DFT results

Crystal; Symmetry; System; Theory; Theoretical smallest direct gap [eV]
ZrHf3O8; Amm2, orthorhombic; uniaxial strain ε = +1% along [001]; LDA; 4.403